{"formula": "stepped Si(001)-(2×1) with nonrebonded SB steps, H-terminated except at the reaction site", "case": "reaction NH3(g) → NH2* + H* (dissociative adsorption) at two neighbouring atoms of a step's edge (bare Si and bare Si), 4.73 nm² cell", "xc": "rev-vdW-DF2//r2SCAN+rVV10", "remark": "not checked against measurements", "adsorption energy before reaction (negative if bound) [eV]": -1.52, "reaction energy (from the separated reactants to the product) [eV]": -2.45}